crystal, symmetry, case, method, remark, result
cubic PbTe, "Fm-3m, no. 225", "decohesion between adjacent (110) planes, cut between atomic planes 2.31 Å apart, with Pb and Te outermost on both sides", PBEsol on rescaled r²SCAN geometries, not checked against measurements; may depend on the slab's thickness, "relaxed W_sep (1×1 cell, total for the two surfaces) 0.882 J/m2"
tetragonal BaTiO3, "P4mm, no. 99", "decohesion between adjacent (001) planes, tetragonal perovskite structure, cut between atomic planes 1.97 Å apart, with O outermost on one side and Ba on the other", HSE06 on r²SCAN geometries, "not checked against measurements; in r2SCAN the structure is unstable, or nearly so, even before it's strained; may depend on the slab's thickness", "relaxed W_sep (1×1 cell, total for the two surfaces) 2.59 J/m2"
tetragonal NbAs, "I41md, no. 109", "decohesion between adjacent (001) planes, NbAs-type structure, cut between atomic planes 1.97 Å apart, with Nb outermost on one side and As on the other", RPBE on rescaled r²SCAN geometries, "not checked against measurements; the clean faces are a reconstruction, which may need heat to form", "relaxed W_sep (1×1 cell, total for the two surfaces) 1.758 J/m2"
cubic SrTiO3, "Pm-3m, no. 221", "decohesion between adjacent (110) planes, cubic perovskite structure, with a stepped cut in a cell of 5.52 × 7.81 Å", r²SCAN+rVV10 on r²SCAN geometries, "not checked against measurements; in r2SCAN the structure is unstable, or nearly so, even before it's strained; may depend on the slab's thickness", ideal work of separation to form two relaxed surfaces in the most favorable configuration found with r2SCAN 2.91 J/m2